First-principles data

Calculations on the (100) surface of Ca1 Ru1 Sn1 (P4/nmm, #129) (6.8 Å thick layer) with hybrid DFT (HSE06) yield a DOS within ~0.2 eV of E$_{F}$ of 0.465 states/eV per atom.
Calculations on Co1 Cu1 Ni1 S4 (Imma, #74) with DFT (r2SCAN) yield a DOS within ~0.4 eV of E$_{F}$ of 0.349 states/eV per atom.